Compound & Symmetry & System & Theory & Remark & Result & experiment \\
\hline
SrAl$_2$Sb$_2$ & R$\bar{3}$m & - & PET-OMat-S (machine-learned potential) & without LO-TO splitting & highest zone-center phonon frequency 388 cm-1 & - \\
Mg2Pt4Ag2B & I4/mmm & - & PET-OMAD-S (machine-learned potential) & without LO-TO splitting & highest zone-center phonon frequency 671 cm-1 & - \\
zinc-blende GaP & F$\bar{4}$3m & - & MS-B86bl & - & theoretical smallest direct gap 2.152 eV & smallest direct gap 2.78 eV (zincblende, 300 K, at zone centre) \\
Z-phase TaCrN & P4/nmm & - & optB88-vdW & - & lowest optical phonon at the zone centre (negative if imaginary) 107.0 cm⁻¹ & - \\
Sc$_3$CuO$_6$ & P$\bar{1}$ & in the unit cell of Gd$_3$CuO$_6$ & HSE06 hybrid DFT & - & theoretical smallest direct gap 2.123 eV & - \\
Fe2Co3Ge & P-3m1 & - & HSE06 hybrid DFT & - & volume 12 Å³/atom & - \\
Rb$_3$KI$_4$ & Cmmm & (001) in-plane biaxial strain of -2% & DFT (PBEsol) & without LO-TO splitting & highest zone-center phonon frequency 110 cm-1 & - \\
Zn2ScGa3O8 & R-3m & - & DFT (PBEsol) & without LO-TO splitting & highest zone-center phonon frequency 666 cm-1 & - \\
Ga$_8$TeSe$_7$ & P3m1 & +1.5% uniaxial deformation along [11$\bar{2}$0] & PET-MAD-S 1.6+D3(BJ) (machine-learned potential) & without LO-TO splitting & highest zone-center phonon frequency 306 cm-1 & - \\
Sc2S3 & R-3 & at 1 GPa & r2SCAN meta-GGA & - & volume 21 Å³/atom & - \\
half-Heusler YPdSb & - & - & LDA (VWN) & - & theoretical band gap 0.2 eV & - \\
In3Al2P4Sb & Imm2 & - & r²SCAN+D3(BJ) & - & formation energy -0.4 eV/atom & - \\
Zn6Se5O & P31m & - & PET-MAD-S 1.6+D3(BJ) (machine-learned potential) & - & volume 20 Å³/atom & - \\
KAlSe$_2$ & I$\bar{4}$2d & - & MN15-L & - & theoretical band gap 3.6 eV & - \\
HfZrTiSe$_6$ & P312 & - & HSE06+D3(BJ) & - & elastic constant C33 62.38 GPa; elastic constant C44 20.12 GPa; Poisson's ratio (Hill average) 0.203 & - \\
SrMg$_3$Cu$_2$ & P6/mmm & - & DFT (PBEsol) & - & elastic constant C33 89.62 GPa; elastic constant C44 29.34 GPa; Drude plasma energy (mean over directions) 5.887 eV; Drude plasma energy (in the basal plane) 5.154 eV; Drude plasma energy (along c) 7.131 eV; resistivity times mean free path, ρλ (mean over directions) 11.15 10⁻¹⁶ Ω m² & - \\
PdPtNi$_2$GeSi & P4mm & - & SG4 & - & elastic constant C33 361.5 GPa; elastic constant C44 65.05 GPa; Poisson's ratio (Hill average) 0.356; longitudinal speed of sound in a polycrystal 5.206 km/s; transverse speed of sound in a polycrystal 2.462 km/s; elastic Debye temperature 351.8 K & - \\
NaCa$_2$SbO & P4/mmm & - & HSE06 hybrid DFT & - & theoretical band gap 1.4 eV & - \\
NiBiIn4 & P4/mmm & - & PET-OMat-S (machine-learned potential) & - & formation energy 0.0 eV/atom & - \\
Ca$_3$STe$_2$ & P$\bar{3}$m1 & - & ωB97X & - & theoretical smallest direct gap 7.550 eV & - \\
NaMg$_4$SbBi$_2$ & P4/mmm & - & SevenNet-l3i5 (machine-learned potential) & without LO-TO splitting & highest zone-center phonon frequency 208 cm-1 & - \\
Cd$_5$PbSe$_6$ & C2/m & - & r2SCAN meta-GGA & doubtful & mean electronic relative permittivity 11.69; long-wavelength refractive index (mean over directions) 3.418 & - \\
Rb$_2$AsF$_5$ & I4mm & - & rSCAN & - & volume 19 Å³/atom & - \\
HfZr$_3$CN$_2$ & Imm2 & - & HSE06 hybrid DFT & - & theoretical band gap 0.0 eV & - \\
CaCd2ZnTe4 & R3m & - & r2SCAN meta-GGA & - & density 4.917 g/cm³; mean distance to the nearest neighbour 2.796 Å; lattice constant a 4.594 Å; lattice constant c 46.60 Å; mean distance from the Ca site to its 4 nearest neighbours 3.007 Å & - \\
LaLuSi2O7 & C2 & - & r2SCAN meta-GGA & - & volume 13 Å³/atom & - \\
YSc$_3$GaN$_5$ & R3m & - & r2SCAN meta-GGA & - & theoretical smallest direct gap 1.632 eV & - \\
TiMo$_3$S$_5$Te$_3$ & P3m1 & - & r²SCAN+D3(BJ) & - & density 5.881 g/cm³; mean distance to the nearest neighbour 2.493 Å; lattice constant a 3.331 Å; lattice constant c 25.82 Å; mean distance from the Ti site to its 3 nearest neighbours 2.372 Å & - \\
AuZnIn & F$\bar{4}$3m & - & DFT (PBEsol) & - & volume 21 Å³/atom & - \\
ScAl2Si2 & P-3m1 & - & PET-MAD-S 1.6 (machine-learned potential) & - & lowest optical phonon at the zone centre (negative if imaginary) 164.6 cm⁻¹ & - \\
B$_4$As$_3$P & P$\bar{4}$3m & - & GFN1-xTB (tight binding) & - & Vickers hardness (empirical estimate) 19.60 GPa; longitudinal speed of sound in a polycrystal 8.246 km/s; transverse speed of sound in a polycrystal 5.176 km/s; elastic Debye temperature 725.2 K & - \\
AgS$_2$ & Cc & - & DFT (PBEsol) & - & static dielectric constant 11 & - \\